## gas-phase HBr oxidative addition at the iridium center of [Ir(acac)(CO)₂] affording [IrH(acac)Br(CO)₂], acac: acetylacetonate
ωB97X-D3(BJ) results
Hirshfeld stockholder charge of the first reactant's iridium atom: 0.09 e
d(Br–H) of the reacting bond in the second reactant: 1.42 Å
Mayer bond order of the reacting Br-H bond in the second reactant: 0.99
net atomic charge of Br in the second reactant from Hirshfeld analysis: -0.10 e

## the gas-phase oxidative addition Ir(EtCp)(CO) + CH4 → IrH(EtCp)(CH3)(CO)
ωB97X-D3(BJ) results
Hirshfeld stockholder charge of the first reactant's iridium atom: 0.02 e
d(C–H) of the reacting bond in the second reactant: 1.10 Å
Mayer bond order of the reacting C-H bond in the second reactant: 1.00
net atomic charge of C in the second reactant from Hirshfeld analysis: -0.17 e